1. solid Al(C16H27N2)(Me)2 (C16H27N2 has SMILES CC(C)(C)C[N-]c1ccccc1NCC(C)(C)C), molecular crystal, space group P-1, 2 formula units per primitive cell: r2SCAN-D4//rev-vdW-DF2 (remark: the same calculation in rev-vdW-DF2 missed its lab check on differences between like compounds) static energy of sublimation ΔE_sub, phonons and molecular vibrations excluded 119.5 kJ/mol, Δ_subH at 298 K (approximated by static Δ_subE − 2RT) 114.5 kJ/mol, D4 term of the sublimation energy excluding zero-point and thermal effects 76.2 kJ/mol
2. sublimation Ti2(C10H15N)2(NMe2)4(s) → Ti2(C10H15N)2(NMe2)4(g) (C10H15N has SMILES [N-2]C12CC3CC(CC(C3)C1)C2), molecular crystal, space group P21/c, Z = 2 in the primitive cell: r2SCAN-D4//rev-vdW-DF2 (remark: the same calculation in rev-vdW-DF2 missed its lab check on differences between like compounds) static energy of sublimation ΔE_sub, phonons and molecular vibrations excluded 153.5 kJ/mol, Δ_subH at 298 K (approximated by static Δ_subE − 2RT) 148.5 kJ/mol, D4 term of the sublimation energy excluding zero-point and thermal effects 110.4 kJ/mol
3. solid Zr(C14H20NSi2)(NMe2) (C14H20NSi2 has SMILES C[Si](C)([N-][Si](C)(C)[c-]1cccc1)[c-]1cccc1), molecular crystal, space group P21/c, Z = 4 in the primitive cell: PBE0-D4//rev-vdW-DF2 (remark: the same calculation in rev-vdW-DF2 missed its lab check on differences between like compounds) static energy of sublimation ΔE_sub, phonons and molecular vibrations excluded 103.1 kJ/mol, Δ_subH at 298 K (approximated by static Δ_subE − 2RT) 98.1 kJ/mol, D4 term of the sublimation energy excluding zero-point and thermal effects 114.3 kJ/mol
4. solid Ti(C11H13N3)(NMe2)2 (C11H13N3 has SMILES CN(Cc1ccc[n-]1)Cc1ccc[n-]1), crystal type: molecular, space group: P212121, formula units per primitive cell: 4: r2SCAN+rVV10//rev-vdW-DF2 (remark: the same calculation in rev-vdW-DF2 missed its lab check on differences between like compounds) static energy of sublimation ΔE_sub, phonons and molecular vibrations excluded 130.2 kJ/mol, Δ_subH at 298 K (approximated by static Δ_subE − 2RT) 125.2 kJ/mol